DFT results

formula, symmetry, case, method, remark, result
CsZr2Cl9, P2/c, start: r²SCAN, GW (G0W0 from r2SCAN), -, calculated energy gap 6.17 eV
Hg₄Te₃S, "P4̄3m, cubic", -, r2SCAN+rVV10, -, volume 32.3 Å³ per atom
Rb3Br2Cl, I4/mmm, (001) surface, r2SCAN+rVV10, -, semi-local DFT electron affinity (EA) 1.38 eV; semilocal ionization energy 6.33 eV
Ba₃Zr₂O₇, "I4/mmm, tetragonal", -, "a calculation of effective masses (r2SCAN on HSE06's structure, without spin-orbit coupling)", or more, largest principal value of the conduction-band effective mass tensor 50 m_0